Simulation summary

Al2BaGe2 (space group Pnma), mobile holes (h⁺) | HSE06 with spin–orbit coupling | Seebeck coefficient S at room temperature and doping concentration 1e+18 cm⁻³ -8 μV K⁻¹ | Seebeck coefficient S at room temperature and doping concentration 1e+19 cm⁻³ -2 μV K⁻¹ | Seebeck coefficient S at room temperature and doping concentration 1e+20 cm⁻³ 30 μV K⁻¹ | Seebeck coefficient S at room temperature and doping concentration 1e+21 cm⁻³ 22 μV K⁻¹
Ta3SbP6O24 (space group R3), mobile holes (h⁺) | r²SCAN with spin–orbit coupling (remark: The holes are so heavy that they may hop rather than move in bands, which the calculation assumes) | Seebeck coefficient S at room temperature and doping concentration 1e+18 cm⁻³ 720 μV K⁻¹ | Seebeck coefficient S at room temperature and doping concentration 1e+19 cm⁻³ 522 μV K⁻¹ | Seebeck coefficient S at room temperature and doping concentration 1e+20 cm⁻³ 322 μV K⁻¹ | Seebeck coefficient S at room temperature and doping concentration 1e+21 cm⁻³ 106 μV K⁻¹